First-principles data

With DFT (PBEsol), we obtain for SiSe2 (space group P41212) a harmonic mean of the directional hole effective masses of 0.495 m₀, a G$_{H}$ of 16.50 GPa, a Young's modulus (Voigt–Reuss–Hill average) of 39.62 GPa, an elastic constant C$_{11}$ of 55.34 GPa and an elastic constant C$_{12}$ of 1.44 GPa.

With DFT (PBEsol), we obtain for AlBN2 (space group P3m1) a harmonic mean of the directional hole effective masses of 0.836 m₀, a G$_{H}$ of 143.8 GPa, a Young's modulus (Voigt–Reuss–Hill average) of 362.5 GPa, an elastic constant C$_{11}$ of 438.6 GPa and an elastic constant C$_{12}$ of 160.3 GPa.

With DFT (PBEsol), we obtain for CaMg$_{2}$As$_{2}$ (space group P$\bar{3}$m1) a harmonic mean of the directional hole effective masses of 0.235 m₀.

Calculations on TiSiC2 (space group P3m1) (+0.75% uniaxial strain along [11-20]) with DFT (r2SCAN) (remark: doubtful: the k-points may have missed a band edge, or a crossing of bands) yield a harmonic mean of the directional hole effective masses of 0.392 m₀.